## amorphous InGaO_x (In/Ga = 1/2), Ga atom (bonded to 5 O; 2.84 Å from the defect) at interstitial H (charge -1; as H on metal; nearest metals In at 1.8 Å, In at 2.0 Å, Ga at 2.8 Å, In at 3.0 Å and In at 3.6 Å)
r²SCAN results
remark: such values missed their lab check; a learned potential made the glass; usually not the lowest form at this charge; includes a lasting rearrangement of the glass; the sign means little, as η is near 1
quadrupole coupling C_Q of ⁷¹Ga: 16.6 MHz
field-gradient asymmetry η: 0.90